Simulation summary

With r2SCAN, we obtain for Ag2CuAsS4 in I-42m, tetragonal an electron effective mass m* of 0.10 m_0.
With r2SCAN, we obtain for MgCo3Mn6O16 in P3m1, trigonal (remark: not the ground state; doubtful) an electron effective mass m* of 2.27 m_0.
Calculations on Mg3HgS4 in Cmmm, orthorhombic with r2SCAN yield an electron effective mass m* of 0.25 m_0.
Calculations on KCdGaTe3 in P1, triclinic with PBEsol (remark: doubtful: the gap is so narrow that the bands may be inverted) yield an electron effective mass m* of 0.18 m_0.